DFT (PBE) predicts that rock-salt AgCl (space group Fm-3m) (started as P21/m) has an energy relative to the rocksalt structure of 0.11 meV/atom.
r2SCAN meta-GGA gives germanium(II) sulfide (space group #186) an energy relative to the rocksalt structure of 124.0 meV/atom.